Calculated properties

Sc3C2 [R-3m] by r2SCAN+rVV10 -> b-axis plasma energy ħω_p 2.48 eV, ω_p (E ∥ c) 0.28 eV, maximum plasma frequency over all directions 2.48 eV